Task: estimate the DFT-r2SCAN result for MnSrAsF (space group No. 129).
Answer: energy of formation -2.23 eV per atom

Task: estimate the DFT-HSE06 result for Y3InSe6 (space group R3).
Answer: calculated least direct gap 2.39 eV

Q: What does r2SCAN+rVV10 give for a (10-10) slab of cinnabar-type HgSe (space group No. 154)?
A: The surface energy is 0.32 J/m².

Q: What does DFT-r2SCAN give for KTiPSe5 (space group C2/m)?
A: The net moment is 0.00 μB per atom.

Task: estimate the DFT-HSE06 result for Li2Se2 (space group P63/mmc).
Answer: calculated band gap 1.04 eV

Q: What does DFT-r2SCAN give for GaAl2N3 (space group Cmc21) (temperature: 300)?
A: The lattice thermal conductivity along c at 300 K by the Boltzmann equation in r2SCAN is 118.82 W/(m K).

Task: estimate the r2SCAN+rVV10 result for benjaminite Bi7Ag3S12.
Answer: shear modulus 20 GPa and Young's modulus 53 GPa

Task: estimate the DFT-r2SCAN result for HfTe4 (space group No. 124).
Answer: density 7.07 g/cm³, energy above competing phases 32 meV/atom, cohesive energy 3.67 eV/atom and states at Fermi level 0.15 per eV per atom

Task: estimate the DFT-PBEsol result for Al2Hf5C3 (space group No. 166).
Answer: density 10.53 g/cm³, energy above competing phases 3 meV/atom and states at Fermi level 0.26 per eV per atom

Q: What does a fit to the RPA's screening (on r2SCAN's bands) give for SiSe (space group No. 53)?
A: The inverse range of the screening is 1.14 Å⁻¹.

Task: estimate the DFT-r2SCAN result for Ti2Bi (space group I4/mmm) (no spin).
Answer: energy of formation -0.20 eV per atom

Q: What does r2SCAN+rVV10 give for ZnBa2P2 (space group No. 72)?
A: The energy of formation is -1.11 eV per atom.